{"formula": "clean MgO(100) slab", "case": "surface Mg atom (bonded to 5 O, and to N of the adsorbate; 0.2 Å above the adsorbate-free surface's top heavy atom; one of 3 alike) beside intact adsorbed Hf(NMe2)4, surface concentration Γ = 0.71 nm⁻²", "xc": "HSE06 ΔSCF on r2SCAN+rVV10 geometries", "remark": "its lab check passed, but had no case like this; its calibration, in a metal, may not carry over", "Mg 2p3/2 binding energy (referenced to the vacuum level of the adsorbate-free surface, calibrated to one measured line) [eV]": 53.57}
{"formula": "β-Si3N4(0001) with 6.0 NH2 and 6.0 NH per nm²", "case": "Mg atom (bonded to 7 C, and to N of the surface) of intact adsorbed MgCp2, coverage 0.67 per nm²", "xc": "r2SCAN ΔSCF on r2SCAN+rVV10 geometries", "remark": "its lab check passed, but had no case like this; partly dissociated, with a bond stretched by over 18%; its calibration, in a metal, may not carry over", "Mg 2p3/2 binding energy (referenced to the vacuum level of the adsorbate-free surface, calibrated to one measured line) [eV]": 54.72}